According to DFT (PBEsol), Cu3Ge(311) surface (Pm-3m, #221) (d_slab = 6.6 Å) has a density of states within about 0.2 eV of the Fermi energy of 0.354 states/eV per atom.
At the AM05 level, a neutral Pt-on-Pd antisite in PtPdF5 (C2/c) (28-atom cell) shows a density of states within about 0.4 eV of the Fermi energy of 0.449 states/eV per atom.
According to OFR2, the (100) surface of V10Mn (C2/m) (6.9 Å film) has a WF of 3.9 eV.
At the r2SCAN meta-GGA level, a Be atom occupying a Pt lattice site in A15 Ti3Pt (1 in every 8 substituted) shows a lattice constant a of 5.018 Å, a ⟨dNN⟩ (dopant site, 12-fold coordination) of 2.804 Å and a change in cell volume per atom of -0.453 %.